Calculated properties

HSE06 on r2SCAN+rVV10 geometries run on 180° polarization domain wall on (10-10) in wurtzite-structure Al0.417In0.583N, the zigzag inversion boundary IDB*, one random arrangement of 216 sites (remark: not checked against measurements) finished: DW energy = 239 mJ/m²
HSE06 on r2SCAN+rVV10 geometries run on the 180° domain wall on (010) in polar orthorhombic (Pca21) HfO2, with the tetragonal pattern reversed and the polar layers in register, which is locally Pbca, strained across the polar axis by 0% along a and +1.5% along b (remark: not checked against measurements) finished: DW energy = -5 mJ/m², domain-wall migration barrier for a one-step shift of the whole wall, with O staying in its cation tetrahedron = 550.4 mJ/m²